DFT results

Compound & Symmetry & Theory & p-type pinning energy E$_{pin}$(p) − E$_{VBM}$ [eV] & n-type pinning energy below the conduction band minimum [eV] \\
\hline
Mg$_2$SnGeP$_4$ & I$\bar{4}$ & r²SCAN with HSE06 band edges & 0.64 & 0.38 \\